Computed values

r²SCAN+rVV10 gives the band of the antisymmetric deformation of CH3 bonded to Si (6 modes per cell) at the reacting site before the step O-SiMe3* + AlCl3 → O-AlCl2* + SiMe3Cl (earlier: SiMe3(NMe2) binds at O-H and loses NMe2 as HNMe2) on α-cristobalite SiO2(101) slab bearing 4.9 single silanols (≡Si-OH) per square nanometer of surface (1.6 nm² surface cell) (remark: such values missed their lab check in r2SCAN+rVV10) an intensity-weighted average harmonic wavenumber of 1456 1/cm and a harmonic wavenumber with deuterium substituted for hydrogen of 1049 1/cm.

HSE06 hybrid DFT gives V_O + 2 H near the a-HfO2/a-Al2O3 interface (depth in a-Al2O3 = 0.1 Å, relative to interface 1) (remark: one site in one model) an integrated spin density in charge state 0 of 0.00 Bohr magnetons.

GGA-PBEsol gives randomly placed Si vacancies in FeSi2 (P4/mmm) (6.2 per 100 lattice sites, or 9% of the Si sites, begun with parallel moments) (remark: not fully relaxed) a typical nearest-neighbour Fe–Fe separation of 2.64 Å, a typical separation of Fe from its nearest Si neighbour of 2.29 Å and a typical nearest-neighbour Si–Si separation of 2.35 Å.

RPBE on r²SCAN geometries predicts that a zinc-for-nitrogen substitution in Ta2N (tantalum heminitride) (P-31m) (most stable of the symmetry-inequivalent sites) (remark: not checked against measurements) has an E_sol(Zn) vs. bulk Zn and N2 of 6.12 eV.